Computed values

According to HSE06, with a core hole and no reference, La3Y9Sc7Ga12SbO48 in R3 (element: O) has a mean O 1s binding energy with a core hole in HSE06 of 528.86 eV.
According to HSE06, with a core hole and no reference, Hf<sub>6</sub>Al<sub>6</sub>Ga<sub>6</sub>ScLa<sub>6</sub>Ca<sub>6</sub>SbO<sub>48</sub> in R-3, no. 148 has a mean O 1s binding energy with a core hole in HSE06 of 528.79 eV.
According to HSE06, with a core hole and no reference, Ba8Be24O31 in P-6 (element: O) has a mean O 1s binding energy with a core hole in HSE06 of 530.84 eV.
At the HSE06, with a core hole and no reference level, Au<sub>2</sub>BaO<sub>2</sub> in I4<sub>1</sub>/amd, no. 141 (element: O) shows a mean O 1s binding energy with a core hole in HSE06 of 528.12 eV.
According to HSE06, with a core hole and no reference, Al<sub>16</sub>Ba<sub>8</sub>O<sub>31</sub> in P1, no. 1 has a mean O 1s binding energy with a core hole in HSE06 of 529.27 eV.